DFT results

orthorhombic CsK3S2 (space group Fmmm)
functional: MACE-MPA-0 (machine-learned potential)
transverse wave speed c_T in a polycrystalline solid: 1.856 km/s
θ_D from the mean sound velocity: 183.3 K

orthorhombic PF3 (space group Ama2), (100) in-plane biaxial strain of +0.75%
functional: HSE06+D3
atomic volume: 18.4 Å³/atom

rhombohedral MgMnIr2 (space group R-3m)
functional: GGA-PBEsol
atomic volume: 13.8 Å³/atom

monoclinic CuInW2O8 (space group C2/c)
functional: GGA-PBEsol
ΔE_f: -1.85 eV per atom

orthorhombic TaTiMn (space group Imma)
functional: r2SCAN meta-GGA
remark: doubtful: it includes the strain energy of another functional's geometry
ΔE_f: -0.03 eV per atom

tetragonal Lu3Co2Zn (space group P4/mmm)
functional: PET-OMat-S (machine-learned potential)
bulk modulus: 74 GPa

rhombohedral BaMgZn2 (space group R3m), +2% strain applied along the [0001] axis
functional: HSE06 hybrid DFT
DOS within ~0.2 eV of E_F: 0.584 states/eV per atom
mean magnitude of the group velocity on the Fermi surface: 4.935 10⁵ m/s
energy difference ΔE with respect to the unstrained lattice: 1.321 meV/atom
uniaxial stress (tension positive): 0.714 GPa

KCaTa2O6 (space group Fm-3m)
functional: HSE06 hybrid DFT
remark: doubtful: it includes the strain energy of another functional's geometry
ΔE_f: -2.85 eV per atom

tetragonal Na2CdSnSe4 (space group I-4)
functional: B1WC
calculated band gap: 2.25 eV

trigonal Si3C2Sn (space group P3m1), (0001) in-plane biaxial strain of -0.75%
functional: r2SCAN meta-GGA
out-of-plane strain ε_⊥ for the (0001) orientation: 0.246 %

TaIrO4 (space group Pmn21)
functional: GGA-PBEsol
DOS within ~0.4 eV of E_F: 0.365 states/eV per atom

PdCu2 (space group C2/m), at 16 GPa
functional: EAM (force field)
atomic volume: 11.7 Å³/atom

trigonal In2NiAu3Sn3 (space group P3m1)
functional: vdW-DF-C09
atomic volume: 22.6 Å³/atom

orthorhombic VFeRhPt (space group Pmmm), at a pressure of 6 GPa
functional: GGA-PBEsol
remark: doubtful
unit-cell parameter a: 3.660 Å
lattice constant b: 3.711 Å
c-axis lattice parameter: 3.776 Å
density ρ: 13.11 g cm⁻³
mean nearest-neighbour distance: 2.606 Å
minimum first-shell coordination distance d_min of V: 2.606 Å

antiperovskite Sr3SnO (space group Pm-3m), -1% biaxial strain in the (001) plane
functional: EV93
optical reflectivity at a wavelength of 589 nm: 35.40 %
optical constant n at 589 nm: 3.221
k (589 nm): 1.458
optical constant n at 193 nm: 0.865
k (193 nm): 1.395

tetragonal AgGa3As2Te2 (space group P-4m2)
functional: PET-MAD-S 1.6 (machine-learned potential)
remark: without LO-TO splitting
highest-frequency Γ mode without LO–TO splitting: 255 cm^-1

tetragonal HgVC4N4S4 (space group I-4)
functional: r2SCAN meta-GGA
magnetic moment: 0.07 μB/atom

Au6In5 (space group C2/m)
functional: GGA-PBEsol
DOS within ~0.4 eV of E_F: 0.327 states/eV per atom

cubic PbPo (space group F-43m)
functional: DFT-LDA
remark: doubtful: the gap is so narrow that the bands may be crossed or inverted
calculated lowest direct bandgap: 0.843 eV

triclinic C14H22CuN4 (space group P-1)
functional: rVV10
remark: without LO-TO splitting
highest-frequency Γ mode without LO–TO splitting: 3406 cm^-1

rhombohedral LiHF2 (space group R-3m)
functional: SevenNet-0 (machine-learned potential)
atomic volume: 8.9 Å³/atom

Rb3CoH6 (space group Fm-3m), +2.4% biaxial strain in the (111) plane
functional: PBEsol+DMFT
maximum PM-phase persistent d-shell moment: 0.000 μ_B
largest instantaneous d-shell moment m_inst: 1.188 μ_B

rhombohedral LaInSe2 (space group R3m)
functional: r2SCAN meta-GGA
atomic volume: 32.3 Å³/atom

monoclinic SiIBr2 (space group C2/m), lattice parameters set to GeIBr2 values
functional: GLLB-SC
harmonic mean of the directional hole effective masses: 1.946 m_e